Computed values

| formula | symmetry | case | theory | remark | result |
|---|---|---|---|---|---|
| BaSrHfS4 | Cmmm | - | PBEsol | - | highest phonon frequency at q = 0 for the cell used in the calculation 478.7 cm⁻¹; ΔE relative to the I4mm configuration 0.215 meV per atom |
| SiSe | #186 | - | r2SCAN+rVV10 | - | cell volume per atom 26.1 Å³ per atom |
| MgO10 | P4/mmm | - | vdW-DF-C09 | - | ΔE_f -0.38 eV per atom |
| PtCo₄Mo | #216 | - | PBEsol | - | cell volume per atom 11.6 Å³ per atom |
| InB3NP3 | Pm | on the lattice of GaB3NP3 | BEEF-vdW | - | reflectance at 589 nm 29.04 %; refractive index at 589 nm 3.231; extinction coefficient κ (λ = 589 nm) 0.559; refractive index at 193 nm 2.488; extinction coefficient κ (λ = 193 nm) 2.874 |
| CuSiO₃ | #51 | under biaxial strain of -2.4% in the (001) plane, other dimensions fixed | PBE0 | not the ground state | net magnetic moment μ 0.20 Bohr magnetons per atom |
| NiVGe | I4/mmm | - | OFR2 | doubtful: it includes the strain energy of another functional's geometry | ΔE_f -0.22 eV per atom |
| Ba2CoPO6 | Fm-3m | - | r2SCAN | without LO-TO splitting | highest phonon wavenumber at q = 0 (without LO–TO splitting) 603 cm⁻¹ |